When wurtz-stannite Ag2CdGeS4 is calculated with r²SCAN, of the electrons alone, at long wavelengths, the index of refraction is 2.509 and the refractive index anisotropy (Δn) is 0.091.